First-principles data

| Compound | Space group | Method | Calculated absorption onset energy minus bandgap [eV] | Direct-transition absorption onset at α = 10 × 10⁴ cm⁻¹ [eV] | Direct-transition absorption coefficient α(589 nm) [per μm] | Ideal PCE at 0.5 μm absorber thickness (direct transitions only) [%] |
|---|---|---|---|---|---|---|
| CsTaVS5 | P-1 | r2SCAN+rVV10 shifted to the HSE06 gap | 0.03 | 1.47 | 10 | 27.9 |